HfZr2TiN4 [P2/m] | DFT-PBE | density of states within about 0.4 eV of the Fermi energy: 0.368 states/eV per atom | relative energy vs. Cmmm ordering: -14.21 meV atom⁻¹
Si6C5Ge [Cm], (001)-plane biaxial strain: +1% | DFT-PBEsol | density of states within about 0.4 eV of the Fermi energy: 0.099 states/eV per atom
intermetallic W12TaMo [P-1] | DFT-PBEsol | density of states within about 0.4 eV of the Fermi energy: 0.436 states/eV per atom
HfW2VO8 [P2/m] | DFT-PBEsol | density of states within about 0.4 eV of the Fermi energy: 0.420 states/eV per atom | spin polarization around the Fermi energy: 55.64 % | maximum local spin moment: 1.680 μ_B
titanium aluminum silicide (Ti3AlSi2) [P6_3/mmc] | DFT-PBE | density of states within about 0.4 eV of the Fermi energy: 0.605 states/eV per atom
niobium molybdenum nitride (NbMo5N6) [C2/m], uniaxial [001] strain of +3%, laterally clamped | DFT-r2SCAN | density of states within about 0.4 eV of the Fermi energy: 0.441 states/eV per atom | strain-induced change in total energy: 18.76 meV atom⁻¹ | uniaxial stress (tension positive): 19.13 GPa
cobalt nickel silicide (CoNi3Si8) [R-3m], -2% uniaxial strain parallel to [100] | DFT (LDA) | density of states within about 0.4 eV of the Fermi energy: 0.209 states/eV per atom | strain-induced change in total energy: 2.860 meV atom⁻¹ | uniaxial stress (tension positive): -3.839 GPa
tantalum vanadium nitride (TaVN2) [P-6] | DFT-r2SCAN | density of states within about 0.4 eV of the Fermi energy: 0.213 states/eV per atom
Ni2AuAg [C2/m], spins alternating (100) planes | r²SCAN+rVV10 | density of states within about 0.4 eV of the Fermi energy: 0.910 states/eV per atom | maximum local spin moment: 0.731 μ_B
titanium iron tin carbide (Ti3Fe6Sn2C) [P-3m1] | DFT (LDA) | density of states within about 0.4 eV of the Fermi energy: 0.622 states/eV per atom
Ni10Zn3Si3 [Amm2], +1.5% biaxial strain in the (010) plane | DFT-PBEsol | density of states within about 0.4 eV of the Fermi energy: 0.529 states/eV per atom | strain-induced change in total energy: 1.983 meV atom⁻¹ | mean biaxial stress (tension positive): 1.909 GPa
tantalum tungsten oxide (TaW2O8) [Amm2], +0.8% uniaxial strain parallel to [010] | DFT-PBE | density of states within about 0.4 eV of the Fermi energy: 0.194 states/eV per atom
ReMo3O12 [Pm] | rVV10 | density of states within about 0.4 eV of the Fermi energy: 0.111 states/eV per atom
ruthenium cobalt nickel silicide (RuCoNi2Si8) [P2/m], (001)-plane biaxial strain: -1% | DFT-PBE | density of states within about 0.4 eV of the Fermi energy: 0.251 states/eV per atom
Ge5Sn [P2/m], +2.4% (001) biaxial strain, out-of-plane dimension fixed | DFT-PBEsol | density of states within about 0.4 eV of the Fermi energy: 0.089 states/eV per atom | strain-induced change in total energy: 12.49 meV atom⁻¹ | mean biaxial stress (tension positive): 3.264 GPa
Cu6SbAsSe8 [Amm2], +0.75% biaxial strain in the (001) plane | optB88-vdW | density of states within about 0.4 eV of the Fermi energy: 0.499 states/eV per atom | strain-induced change in total energy: 0.503 meV atom⁻¹ | mean biaxial stress (tension positive): 0.396 GPa
niobium zirconium titanium silicide (NbZrTi2Si8) [Amm2] | PW91 | density of states within about 0.4 eV of the Fermi energy: 0.346 states/eV per atom
CdMnSe2 [R-3m], +2.4% biaxial strain in the (0001) plane | DFT-PBEsol | density of states within about 0.4 eV of the Fermi energy: 0.159 states/eV per atom | maximum local spin moment: 4.224 μ_B | strain-induced change in total energy: 6.986 meV atom⁻¹ | mean biaxial stress (tension positive): 2.372 GPa
spinel HgCr2S4, -1% uniaxial strain parallel to [001] | DFT (LDA) | density of states within about 0.4 eV of the Fermi energy: 0.111 states/eV per atom | spin polarization around the Fermi energy: 31.21 % | maximum local spin moment: 2.970 μ_B; vs expt.: unstrained HgCr2S4 (Fd-3m): ordered moment 2.71 μB (for Cr, 4.2 K)
Be12Pt [I4/mmm], +1.5% uniaxial strain along [001] | DFT-r2SCAN | density of states within about 0.4 eV of the Fermi energy: 0.142 states/eV per atom | strain-induced change in total energy: 1.913 meV atom⁻¹ | uniaxial stress (tension positive): 4.642 GPa
intermetallic TaNb3W4Mo4 [Cm], -3% uniaxial strain parallel to [100] | DFT-PBE (remark: doubtful: the k-mesh, or the interpolation on it, may be too coarse) | density of states within about 0.4 eV of the Fermi energy: 0.561 states/eV per atom
zirconium niobium oxide (Zr3NbO8) [Pmm2] | DFT-r2SCAN (remark: doubtful) | density of states within about 0.4 eV of the Fermi energy: 0.306 states/eV per atom
intermetallic Ti2NbCo8Cu [Pmm2], (001)-plane biaxial strain: +2% | DFT-r2SCAN | density of states within about 0.4 eV of the Fermi energy: 1.325 states/eV per atom | mean biaxial stress (tension positive): 6.836 GPa
gallium vanadium telluride (GaVTe4) [P2/m] | DFT-r2SCAN | density of states within about 0.4 eV of the Fermi energy: 0.439 states/eV per atom | maximum local spin moment: 1.678 μ_B
Fe3Mn2Ni7 [Pmmm] | DFT-PBE | density of states within about 0.4 eV of the Fermi energy: 1.025 states/eV per atom | spin polarization around the Fermi energy: -32.94 % | maximum local spin moment: 3.162 μ_B
intermetallic MnFe2Ga [I4/mmm] | rVV10 | density of states within about 0.4 eV of the Fermi energy: 0.805 states/eV per atom | maximum local spin moment: 2.173 μ_B
tungsten molybdenum rhenium sulfide (W2MoReS8) [Cm], (100)-plane biaxial strain: +2% | GFN1-xTB (tight binding) | density of states within about 0.4 eV of the Fermi energy: 0.218 states/eV per atom
Mn2AuAl [P4/mmm] | DFT-PBEsol | density of states within about 0.4 eV of the Fermi energy: 0.538 states/eV per atom | maximum local spin moment: 3.272 μ_B
intermetallic FePt2Ni9 [P4/mmm], +2% uniaxial strain parallel to [001] | DFT-PBEsol | density of states within about 0.4 eV of the Fermi energy: 1.285 states/eV per atom | spin polarization around the Fermi energy: -57.41 % | maximum local spin moment: 2.933 μ_B
titanium nickel silicide (Ti7NiSi8) [Cm], (100)-plane biaxial strain: -0.8% | DFT-PBEsol | density of states within about 0.4 eV of the Fermi energy: 0.513 states/eV per atom | strain-induced change in total energy: 1.766 meV atom⁻¹ | mean biaxial stress (tension positive): -2.291 GPa
lithium vanadium oxide (Li8VO6) [R-3], (0001)-plane biaxial strain: +2.25% | PW91 (remark: doubtful: the average over energy may be far from the value at the Fermi level itself, and can even change the other way) | density of states within about 0.4 eV of the Fermi energy: 0.241 states/eV per atom
PdSbI [Pca2_1], -4.5% (001) biaxial strain, out-of-plane dimension fixed | rev-vdW-DF2 | density of states within about 0.4 eV of the Fermi energy: 0.521 states/eV per atom | strain-induced change in total energy: 46.06 meV atom⁻¹ | mean biaxial stress (tension positive): -7.110 GPa